## SnSiO₄ (space group Cmmm, #65), biaxially strained by -1% in the (001) plane
PBEsol results
V/N: 9.8 A^3/atom